MgCu₃Zn₂, (10-10) film, roughly 11 Å in thickness, outermost Cu sites occupied by Ni / hybrid DFT (HSE06) / density of states within about 0.2 eV of the Fermi level: 0.285 states/eV per atom
Ti₃Nb₂C₄ [C2/m] / HISS / density of states within about 0.2 eV of the Fermi level: 0.256 states/eV per atom
Ca₄ZrPd₅ [P4/mmm], (110) surface plane, thickness t = 9.7 Å / DFT (r2SCAN) (remark: doubtful) / density of states within about 0.2 eV of the Fermi level: 0.503 states/eV per atom
YGaI [P3̄m1] / HSE06+D3(BJ) / density of states within about 0.2 eV of the Fermi level: 0.150 states/eV per atom
MnCo₂Ga₃ [P4/mmm] / hybrid DFT (HSE06) / density of states within about 0.2 eV of the Fermi level: 0.213 states/eV per atom / spin polarisation near the Fermi level: -22.51 % / largest spin moment on one atom: 3.383 μB
TaMo [C2/m], (100) surface plane, thickness t = 11.9 Å / DFT (LDA) (remark: doubtful) / density of states within about 0.2 eV of the Fermi level: 0.750 states/eV per atom
HfTiMoPd [P4mm], (110) surface, 9.1 Å film / BLYP / density of states within about 0.2 eV of the Fermi level: 1.006 states/eV per atom
Pt₅Pd₄ [Immm], (010) surface plane, thickness t = 16.5 Å / rMS-RPBEl / density of states within about 0.2 eV of the Fermi level: 1.945 states/eV per atom
TiPdNiAl [F4̄3m] / vdW-DF3-opt1 / density of states within about 0.2 eV of the Fermi level: 0.861 states/eV per atom / mean Fermi velocity: 3.114 10⁵ m/s
VSn₂Se₆ [R3̄], sheet, thickness 1 layer / DFT (LDA) (remark: not the ground state; doubtful) / density of states within about 0.2 eV of the Fermi level: 0.503 states/eV per atom
TiW₂NbO₈ [Cmm2], (010) surface plane, thickness t = 10.3 Å / hybrid DFT (HSE06) / density of states within about 0.2 eV of the Fermi level: 0.304 states/eV per atom
YNiSiN [P4/nmm], (100) surface plane, thickness t = 7.2 Å / hybrid DFT (HSE06) / density of states within about 0.2 eV of the Fermi level: 0.429 states/eV per atom
MoNi2 [I4/mmm], (001) surface, 10.7 Å film / DFT-PBEsol / density of states within about 0.2 eV of the Fermi level: 1.056 states/eV per atom
Y4SiGeS2 [I-4m2], (100) surface, 11.3 Å film / SG4 / density of states within about 0.2 eV of the Fermi level: 0.237 states/eV per atom
CaFeCoC₂ [I4̄m2] / optPBE-vdW / density of states within about 0.2 eV of the Fermi level: 0.428 states/eV per atom
Ta3Mo [Pmma], (100) surface, 11.5 Å film / hybrid DFT (HSE06) / density of states within about 0.2 eV of the Fermi level: 0.812 states/eV per atom
La₈Ag₂Al [C2/m], (110) surface plane, thickness t = 9.8 Å / r2SCAN-L / density of states within about 0.2 eV of the Fermi level: 1.369 states/eV per atom
Au₃In₅Sn [Imm2], (010) surface plane, thickness t = 13.9 Å / DFT-PBEsol / density of states within about 0.2 eV of the Fermi level: 0.393 states/eV per atom
Pt₄Sn [Imma], (001) surface plane, thickness t = 22.0 Å / rMS-RPBEl / density of states within about 0.2 eV of the Fermi level: 0.774 states/eV per atom
1T-niobium(IV) telluride, sheet, 4-layer-thick film / rVV10 / density of states within about 0.2 eV of the Fermi level: 0.712 states/eV per atom
MgAl2B6 [P6/mmm], (10-10) surface, 13.6 Å film / DFT-PBEsol / density of states within about 0.2 eV of the Fermi level: 0.155 states/eV per atom
ScHfP₂ [R3̄m], (101̄0) surface plane, thickness t = 5.3 Å / DFT-PBEsol / density of states within about 0.2 eV of the Fermi level: 0.743 states/eV per atom
Sr₂Pd₂Ga [Fdd2] / SG4 / density of states within about 0.2 eV of the Fermi level: 0.524 states/eV per atom
ScFeIrRh [F-43m], (110) surface, 6.5 Å film / BEEF-vdW / density of states within about 0.2 eV of the Fermi level: 0.829 states/eV per atom / spin polarisation near the Fermi level: -15.90 % / largest spin moment on one atom: 3.100 μB